[r2SCAN+rVV10] LaSmO₂I₂ in Pmma: hole self-trapping energy = 0.18 eV, depth of the self-trapped hole's level = 1.11 eV
[DFT-r2SCAN] Ba4Ce3O9(O2) in P-1: hole self-trapping energy = 0.75 eV, depth of the self-trapped hole's level = 1.72 eV
[DFT-r2SCAN] KVO₂(SeO₃) in P2₁: hole self-trapping energy = 0.79 eV, depth of the self-trapped hole's level = 1.82 eV
[DFT-r2SCAN] CaGeF₆ in R-3: hole self-trapping energy = 2.02 eV, depth of the self-trapped hole's level = 4.77 eV
[DFT-r2SCAN] Rb₂HfO₂F₂ in I4/mmm: hole self-trapping energy = 0.48 eV, depth of the self-trapped hole's level = 1.58 eV
[DFT-r2SCAN] InAs3O9 in P21/c: hole self-trapping energy = 1.01 eV, depth of the self-trapped hole's level = 2.44 eV
[DFT-r2SCAN] Sr₅H₂Si₂O₈ in P2₁/c: hole self-trapping energy = 1.28 eV, depth of the self-trapped hole's level = 4.22 eV
[DFT-r2SCAN] Rb₂TlSbO₃ in P2₁3 (remark: no self-trapped carrier was found): hole self-trapping energy = 0.00 eV
[DFT-r2SCAN] SrSnF₆ in R-3: hole self-trapping energy = 1.92 eV, depth of the self-trapped hole's level = 4.60 eV
[r2SCAN+rVV10] BiOF in Pnma: hole self-trapping energy = 0.39 eV, depth of the self-trapped hole's level = 1.08 eV
[r2SCAN+rVV10] SbPO4 in P21/m: hole self-trapping energy = 0.49 eV, depth of the self-trapped hole's level = 1.78 eV
[DFT-r2SCAN] LaV₃O₉ in C222₁: hole self-trapping energy = 0.53 eV, depth of the self-trapped hole's level = 1.32 eV
[DFT-r2SCAN] Al₆F₁₉ in P1: hole self-trapping energy = 1.48 eV, depth of the self-trapped hole's level = 3.71 eV
[r2SCAN+rVV10] AgGaCl4 in P-42c: hole self-trapping energy = 0.78 eV, depth of the self-trapped hole's level = 1.35 eV, hole hopping barrier = 0.21 eV
[DFT-r2SCAN] ZnSeO₃ in Pnma: hole self-trapping energy = 0.48 eV, depth of the self-trapped hole's level = 1.38 eV
[r2SCAN+rVV10] Rb₂CdBr₂F₂ in I4/mmm: hole self-trapping energy = 0.54 eV, depth of the self-trapped hole's level = 1.44 eV